When SnHg3Se4 [Pmn21] is calculated with PBEsol, the formation energy is -0.16 eV atom⁻¹.
When LaPSe [Pnma] is calculated with PBEsol, the formation energy is -1.57 eV atom⁻¹.
When SnPd₂Pt₂ [C2/m] is calculated with r²SCAN, the formation energy is -0.34 eV atom⁻¹.
When In₄Rh₂IrBa [R-3m] is calculated with r²SCAN, the formation energy is -0.41 eV atom⁻¹.
When Ni₂LaMgAs₂ [P-3m1] is calculated with LDA (remark: doubtful: it includes the strain energy of another functional's geometry), the formation energy is -0.83 eV atom⁻¹.
When Zn₃AlAu₂Sc₃ [Cm] is calculated with BLYP (remark: doubtful: it includes the strain energy of another functional's geometry), the formation energy is -0.59 eV atom⁻¹.
We ran r²SCAN on In₂ZnPd₈ [C2/m] and found that its formation energy is -0.44 eV atom⁻¹.
When La₂Sr [P-3m1] is calculated with TM (remark: doubtful: it includes the strain energy of another functional's geometry), the formation energy is 0.10 eV atom⁻¹.
When NiCu₃Ru₂W₂ [Fmmm] is calculated with PBEsol, the formation energy is 0.20 eV atom⁻¹.
When RhSbS₃ [P2₁/m] is calculated with rVV10, the formation energy is -0.43 eV atom⁻¹.
We ran r²SCAN+D3(BJ)-ATM+SOC on a freestanding sheet of In₄S₃Se₃ [Pm] (1-layer-thick film) (remark: doubtful: it includes the strain energy of another functional's geometry) and found that its formation energy is -0.66 eV atom⁻¹.
We ran PBEsol on Co2Ag3Cu3 [R-3m] and found that its formation energy is 0.26 eV atom⁻¹.